At the LAK on r2SCAN geometries level, a Zn atom (bonded to 4 O at 1.92 to 2.22 Å) in amorphous mixed oxide of indium, gallium and zinc in the atomic proportions 2:3:1 (defect-free, quenched sample 2) (remark: such values missed their lab check; a learned potential made the glass) shows a ⁶⁷Zn NMR quadrupolar coupling parameter C_Q of 33.2 MHz.
At the PBEsol on r2SCAN+rVV10 geometries level, a shorted KNbO3-based FeCAP (P4mm phase, (001) orientation) with Pd(001) electrodes (16 cation planes thick, ending in NbO2 below and KO above, fcc Pd strained to fit the film, abrupt single-domain model, polarized toward the top interface) (remark: not checked against measurements; carriers spilled into the film in r2SCAN+rVV10, so barriers and fields reflect a pinned band edge, not the interface) shows an out-of-plane electric field in the film (negative when opposite to the polarization) of 1.6 MV/cm.
At the transition-state theory on r2SCAN+rVV10 level, MoO2Br2 adsorbed on native copper oxide modeled as Cu2O(100) with 5.6 bridging OH nm⁻² (1.43 nm² cell, gas at 10 Pa) (remark: not checked against measurements; an electron probably moves on adsorption) shows a log10 of the equilibrium fractional coverage of the molecular (non-dissociated) precursor state at 250 °C, ignoring its reactions of -0.4.
At the CCSD(T)//ωB97X-D3(BJ) level, the reaction WCl2Br2(g) + e⁻ → WClBr2⁻(g) + Cl(g) (remark: not checked against measurements) shows a thermochemical threshold at 0 K of 1.75 eV.